monoclinic ordered AgNbSe0.5S2.5 (space group Cm), 3 GPa by HSE06 (remark: doubtful: the average over energy may be far from the value at the Fermi level itself, and can even change the other way) -> D(E) averaged from about 0.2 eV below to about 0.2 eV above EF 0.327 states/eV per atom
tetragonal ScNi2B2C (scandium nickel borocarbide) (space group I4/mmm) by PBEsol -> K0 214 GPa
monoclinic C8H7Cl4N2O2 (space group P21/m) by HSE06+D3(BJ) -> D(E) averaged from about 0.4 eV below to about 0.4 eV above EF 0.043 states/eV per atom
tetragonal BaIrRhP2 (space group I-4m2) by HSE06 -> D(E) averaged from about 0.2 eV below to about 0.2 eV above EF 0.370 states/eV per atom
rhombohedral ordered In0.8Ga0.2P0.8Sb0.2 (space group R3m) by PET-MAD-S 1.6 (machine-learned potential) -> lowest zone-center optical phonon frequency (negative if imaginary) 31.44 cm^-1
monoclinic TiGa2F8 (space group C2/m) by GW (G₀W₀@r²SCAN) -> calculated bandgap 5.13 eV
Hf6CN2 (space group P-31m) by SevenNet-0 (machine-learned potential) -> stiffness matrix element C44 29.81 GPa, Poisson's ratio (Hill) 0.368, polycrystalline P-wave velocity 4.338 km/s, transverse acoustic velocity vT in polycrystalline form 1.983 km/s, Debye temperature from elastic constants 264.9 K
V2Ru4ZnSi (space group P4/nmm), +4.5% biaxial strain in the (100) plane by MACE-MPA-0 (machine-learned potential) -> mean atomic volume 14.0 Å³/atom
tetragonal MoPt4 (space group I4/m) by WC -> calculated bandgap 0.00 eV
K2CaCl4 (space group I4/mmm) by PET-MAD-S 1.6+D3(BJ) (machine-learned potential) -> E_form -2.50 eV per atom
tetragonal Mn3CoGa4 (space group P4/mmm), biaxially strained by +2% in the (110) plane, cell otherwise fixed by PBEsol (remark: doubtful) -> elastic strain energy 10.44 meV/atom
y-YPS, under biaxial strain of +2% in the (001) plane by PBEsol -> calculated bandgap 5.10 eV
tetragonal SrSc2TiO6 (space group P4/mmm) by PBEsol+DMFT -> maximum PM-phase persistent d-shell moment 0.000 μ_B, maximum short-time (τ = 0) d-shell moment 1.188 μ_B
As4Se2S3 (space group C2/c), -3.6% uniaxial strain along [100] by rev-vdW-DF2 -> hole effective mass (harmonic mean over directions) 0.279 m0, median energy of optical transitions 2.977 eV, elastic strain energy 7.047 meV/atom, applied uniaxial stress (σ > 0 for tension) -2.558 GPa
monoclinic MgCd2Cl6 (space group C2/m) by rVV10 -> mean atomic volume 24.4 Å³/atom
monoclinic CaIn2I4 (space group C2/m) by HSE06 (remark: doubtful: it includes the strain energy of another functional's geometry) -> E_form -1.10 eV per atom